First-principles data

added sulfur atom in amorphous Ti$_{35}$Al$_{15}$N$_{50}$, in one cell, at the most stable site, with nearby atoms Ti 2.35, Ti 2.39, Ti 2.45, Ti 2.50, Al 2.54, Ti 2.60 Å away by r²SCAN (remark: a most stable site has a host atom moved to another place, and a lower one may have been missed; a learned potential made the glass) => vibrational frequency of S in the fixed host (lowest of three modes) 212 cm⁻¹, vibrational frequency of S in the fixed host (middle of three modes) 324 cm⁻¹, vibrational frequency of S in the fixed host (highest of three modes) 416 cm⁻¹
ordered In$_{0.25}$Al$_{0.75}$As (space group P$\bar{4}$3m, cubic), Hf substituting for In (Hf$_{In}$), alloy with an ordered atomic arrangement by DD-RSH-CAM (remark: spin-orbit coupling matters here, and is left out; less sure for a partly filled d or f shell; this method missed its lab check) => transition level above valence band (+1/0) 1.73 eV, transition level below conduction band (+1/0) 0.53 eV
Hf substituted for one Si atom in the top plane of the Si-terminated C49-TiSi$_2$(021) surface, axes a < c < b by r²SCAN+rVV10 on rescaled rev-vdW-DF2 geometries (remark: the same calculation in rev-vdW-DF2 missed its lab check on pure metals; the real surface would probably be partly covered by its own adatoms; metastable, as the impurity lies lower away from the site) => substitution energy (Hf taken from solid Hf, Si returned to solid Si) 0.98 eV, segregation energy (from the like site 5.4 Å deep, negative if this site is favored) -0.30 eV
vacancy-compensated Lu-doped Pca2₁ ZrO$_2$, Lu on 6.25% of cation sites and vacancies on 1.56% of O sites, epitaxial constraint: polar phase (111), biaxial strain 0%, orientation of lowest energy for this phase, 1 SQS, Zr$_{30}$Lu$_2$O$_{63}$ by r²SCAN+rVV10 => volume per cation site 34.15 Å³, mean in-plane stress (positive if tensile) 0.1 GPa
rock salt ZnO with Li on 4.17% of the cation sites and Y on 4.17% of the cation sites, stress-free, one quasi-random Zn44Li2Y2O48 cell by LDA (remark: the same calculation in HSE06 missed its lab check) => calculated band gap (counting any defect levels) 1.3 eV
interstitial O near the interface of amorphous Al2O3 on amorphous InGaZnO4, 1.5 Å into the amorphous InGaZnO4 from interface 2, bonded to 1 Al + 1 O at charge 0, bonded to 1 Al + 2 In at charge -2, Fermi level at the VBM of amorphous InGaZnO4, against O2 molecules by r²SCAN (remark: one site in one model; not converged with the cell's size; not checked against measurements) => formation energy (charge -1) 1.64 eV
MgAl$_2$O$_4$ spinel, vanadium substituting for Mg by r²SCAN with HSE06 band edges (remark: this method missed its lab check on levels) => zero phonon line (electron capture at charge +2) 4.76 eV, relaxation energy (electron capture at charge +2) 1.33 eV, mean phonon energy (electron capture at charge +2) 92 meV, lower bound on the Huang Rhys factor (electron capture at charge +2) 14.4, classical barrier to nonradiative capture (electron capture at charge +2) 2.21 eV, emission width at 300 K (electron capture at charge +2) 0.85 eV
product complex of the gas-phase ligand exchange Pt(CH3)2(cod) + BCl3 → Pt(CH3)(cod)Cl + BCl2CH3, singlet; cod: 1,5-cyclooctadiene by ωB97M-V//ωB97X-D3(BJ) (remark: not checked against measurements) => enthalpy at 298 K relative to the separated reactants -91.9 kJ/mol
ZrSi$_2$ (space group Cmcm, orthorhombic), F interstitial (F$_{i}$), most favorable position, F surrounded by 1 Si and 1 Zr atoms, supplied by HF decomposition with H$_2$ evolution by r²SCAN+rVV10 on rescaled r²SCAN geometries (remark: not checked against measurements) => solution energy (without zero-point energy) 1.85 eV, solution energy (with zero-point energy from r2SCAN) 1.81 eV
amorphous InGaZnO_x (In/Ga/Zn molar ratio 1/4/1), O atom (bonded to 1 In and 3 Ga; 3.76 Å from the defect) at an O vacancy with one H 2.6 Å away (charge -1; as H on metal; the missing O was bonded to 1 In and 2 Ga; the metals nearest to the vacant site are Ga at 1.4 Å, In at 1.9 Å, Ga at 2.1 Å, Zn at 3.1 Å and Ga at 3.4 Å) by HSE06 on r²SCAN geometries (remark: such values missed their lab check; a learned potential made the glass; metals trap two of the electrons, and in HSE06 such forms are almost never as stable as charge +1) => quadrupole coupling C_Q of ¹⁷O -2.36 MHz
inverse spinel Zn$_2$SnO$_4$ (space group P4$_1$22, tetragonal), Co substituting for Sn (Co$_{Sn}$) by r²SCAN => distance from the Co atom to its nearest neighbour, O (charge +1) 1.84 Å, displacement of the Co atom from the lattice site (charge +1) 0.03 Å, distance from the Co atom to its nearest neighbour, O (charge 0) 1.87 Å, displacement of the Co atom from the lattice site (charge 0) 0.05 Å, distance from the Co atom to its nearest neighbour, O (charge -1) 1.93 Å, displacement of the Co atom from the lattice site (charge -1) 0.07 Å
Si–O bond cleavage in SiF$_3$-OGa(OH)$_2$(H$_2$O) (gallium silicate cluster model) by H$_3$PO$_4$ in aqueous solution, explicit solvation by 3 further H2O, 1 mol dm⁻³ etchant, by an associative mechanism by PBE0-D3(BJ)/SMD//B3LYP-D4 (remark: this method missed its lab check; the change with temperature is unreliable; the metal has fewer neighbors than in many solids, so may react far more easily than its film; the metal may hold too few waters; forms with a further bridge, which can be much lower, were left out) => log10 of the Eyring rate per bond in s⁻¹ (80 °C, 1 mol/L of etchant) 7.6, log10 of the Eyring rate per bond in s⁻¹ (160 °C, 1 mol/L of etchant) 7.1